crystal & symmetry & system & functional & remark & substitution energy [eV] \\
\hline
Al1 Pd2 Y1 & P6$_{3}$/mmc & cadmium on the aluminum site (CdAl), 1 in every 8 substituted & DFT (PBEsol) & - & 0.93 \\
Rh1 Ta4 V3 & P4/mmm & molybdenum on the tantalum site ($\mathrm{Mo_{Ta}}$), 1 in every 16 substituted & DFT (PBEsol) & - & 0.04 \\
Cd1 Hg1 Mg2 Se4 & I$\bar{4}$2m & tellurium on the selenium site (TeSe), 1 in every 16 substituted & hybrid DFT (HSE06) & doubtful: it includes the strain energy of another functional's geometry & 0.59 \\
antimonselite (Sb$_{2}$Se$_{3}$) & - & iodine on the selenium site (ISe) (3-fold site), 1 in every 24 substituted & r²SCAN+D3(BJ) & - & 0.38 \\
Ge2 Nb5 Sb1 & Fmmm & arsenic on the antimony site (AsSb), 1 in every 4 substituted & r²SCAN+SOC & - & -0.78 \\
Al3 As4 In3 Sb2 & P2 & magnesium on the indium site (MgIn) (next to 2 As and 2 Sb), 1 in every 6 substituted & PET-MAD-S 1.6 (machine-learned potential) & - & -0.11 \\
6R-TaS$_{2}$ & - & lead on the tantalum site (PbTa) (site 2 of 2), 1 in every 8 substituted & DFT (LDA) & doubtful: it includes the strain energy of another functional's geometry & 5.37 \\
NaBaAgSnSe4 & I-4 & Pb substituting for Na, 1 in 4 & hybrid DFT (HSE06) & doubtful: it includes the strain energy of another functional's geometry & 2.72 \\
Rb2AuBi & Cmcm & Pt substituting for Au, 1 in 8 & MACE-MPA-0 (machine-learned potential) & - & 0.65 \\
CsMnF4 & P4/n & Cd substituting for Mn, 1 in 4 & r²SCAN+rVV10 & - & 2.62 \\
Cu4 Pt1 Sr1 & P$\bar{6}$m2 & calcium on the strontium site (CaSr), 1 in every 6 substituted & PET-OMat-S (machine-learned potential) & - & -0.30 \\
Bi2 Ca1 O6 Sn1 & R3 & titanium on the tin site (TiSn), 1 in every 4 substituted & hybrid DFT (HSE06) & doubtful: it includes the strain energy of another functional's geometry & -4.65 \\
Ba1 O6 Pb1 Zr2 & Cm & sulfur on the oxygen site (SO) (site 4 of 4), 1 in every 18 substituted & DFT (r2SCAN) & - & 3.64 \\
NiAs-type AlAs & P6$_{3}$/mmc & cobalt on the aluminum site (CoAl), 1 in every 18 substituted & hybrid DFT (HSE06) & doubtful: it includes the strain energy of another functional's geometry & 0.96 \\
Ag1 Al8 Y2 & Cmmm & tin on the aluminum site (SnAl) (site 2 of 3), 1 in every 24 substituted & MS-PBEl & doubtful: it includes the strain energy of another functional's geometry & 0.16 \\
Pt1 Rh2 & P$\bar{3}$m1 & aluminum on the platinum site (AlPt), 1 in every 9 substituted & DFT (r2SCAN) & - & -2.55 \\
γ′-TaCo$_{3}$ & - & arsenic on the cobalt site (AsCo), 1 in every 24 substituted & hybrid DFT (HSE06) & - & -0.45 \\
Cd1 F7 Tl1 Zr1 & Cmcm & zinc on the cadmium site (ZnCd), 1 in every 4 substituted & DFT (r2SCAN) & - & -0.07 \\
As3 Bi1 Ga4 & C2 & indium on the gallium site (InGa) (next to 2 As and 2 Bi), 1 in every 24 substituted & DFT (r2SCAN) & - & 0.42 \\
Zr3CoNiSi3 & Amm2 & Au substituting for Ni, 1 in 6 & DFT (r2SCAN) & - & 0.98 \\
C1 N2 Nb1 Ta2 & P3m1 & boron on the nitrogen site (BN) (next to 6 Ta), 1 in every 8 substituted & MS-PBEl & - & 3.15 \\
α-YC$_{2}$ & - & oxygen on the carbon site (OC), 1 in every 16 substituted & hybrid DFT (HSE06) & - & -2.16 \\
SrCuTaS4 & P21/m & Pd substituting for Cu, 1 in 4 & hybrid DFT (HSE06) & - & 0.53 \\
Co3 Cu1 Pd2 Se8 & R3m & platinum on the palladium site (PtPd) (4-fold site), 1 in every 4 substituted & DFT (r2SCAN) & - & 0.29 \\